Calculated properties

CsKSe3 (Cmc21) / DFT (LDA) / enthalpy of mixing ΔH_mix from the Cmc21 end members Cs2Se3 and K2Se3 7.746 meV per atom / direction-averaged hole mass mh (harmonic mean) 2.199 m0